We ran LDA on Pb3HfNb2O9 (Cmmm) (+1% biaxial strain in the (001) plane) and found that its DOS near EF (about ±0.4 eV) is 0.307 states/eV per atom, its E(ε) − E(0) is 3.236 meV per atom and its direction-averaged in-plane stress σip (positive for tension) is 4.013 GPa.
We ran vdW-DF-C09 on Ga2SeS (P-6m2) and found that its volume is 23.1 Å³/atom.
We ran MACE-MPA-0 (machine-learned potential) on a sheet of MoReS3Se (-1% biaxial strain in its plane) and found that its E(ε) − E(0) is 3.792 meV per atom and its average in-plane stress σ2D (+ tensile, − compressive) is -2.009 N/m.
When TiMo2HfO8 (P2/m) (+0.5% [001] uniaxial strain) is calculated with HSE06, the magnetization M is 0.33 μB per atom.